Simulation summary

formula, case, theory, remark, r_min(E = 1000 eV) [Å], r_min(E = 3000 eV) [Å]
two-atom system of uncharged Si and Te in free space, "lowest-energy state found, zero impact parameter, as a function of c.m. collision energy", scalar-relativistic LDA, not checked against measurements, 0.556, 0.3744